| crystal | space group | system | functional | ⁶⁹Ga quadrupolar coupling constant C_Q [MHz] | quadrupole asymmetry parameter | net unpaired spin inside the atomic Voronoi polyhedron [electrons] | s-orbital spin population in the atom's PAW sphere [electrons] | l = 1 component of the spin population in the atom's PAW sphere [electrons] | atomic d spin population ρ_d (PAW sphere) [electrons] |
|---|---|---|---|---|---|---|---|---|---|
| wurtzite GaN | P63mc | Si on N's site, charge 0, spin 1/2, about C1 symmetry, nucleus: Ga with 4 N at 1.92 to 1.95 Å, 5.0 Å from the atom with the most spin | HSE | -7.40 | 0.41 | 0.006 | 0.001 | 0.004 | 0.002 |